Computed values

Formula, Symmetry, Method, Hole effective mass (harmonic mean over directions) [m₀]
Sc₅AlN₆, "C2/m, no. 12", r2SCAN meta-GGA, 0.359